r2SCAN predicts that FeAl$_{2}$Si$_{2}$ (space group C2/m) has an energy of formation of -0.13 eV/atom. B3LYP predicts that MgCu2-type ZrV$_{2}$ has an energy of formation of -0.11 eV/atom. r²SCAN+rVV10 predicts that Ba6Au2Ga (space group Fmmm) has an energy of formation of -0.47 eV/atom. vdW-DF3-opt2 predicts that VCo3 (space group P63/mmc) has an energy of formation of -0.21 eV/atom. r²SCAN+rVV10 predicts that C$_{12}$H$_{6}$KN$_{4}$O$_{2}$S (space group P2$_{1}$/m) has an energy of formation of -0.16 eV/atom. r²SCAN+rVV10 gives LiBa$_{2}$Pt (space group R3m) an energy of formation of -0.47 eV/atom. r2SCAN gives BaF (space group I$\bar{4}$3m) an energy of formation of -3.09 eV/atom. MS2 predicts that Ni$_{2}$NbSn (space group Fm$\bar{3}$m) has an energy of formation of -0.24 eV/atom. r2SCAN gives Cu2GaRuO4 (space group P-3m1) an energy of formation of -1.13 eV/atom. r2SCAN predicts that SrAg$_{2}$AsS$_{4}$ (space group I222) has an energy of formation of -0.64 eV/atom. r²SCAN+U+rVV10 predicts that Co$_{3}$TeO$_{8}$ (space group C2/m) has an energy of formation of -1.00 eV/atom. r²SCAN+rVV10 gives BaSrNiIr (space group R3m) an energy of formation of -0.16 eV/atom.